Calculated properties

Ni<sub>3</sub>P<sub>2</sub> (space group I4/mmm, No. 139) was studied in DFT-r2SCAN, where its ρ<sub>calc</sub> equals 5.99 g/cc, its E<sub>coh</sub> equals 4.63 eV per atom and its DOS(E<sub>F</sub>) equals 0.631 per eV per atom.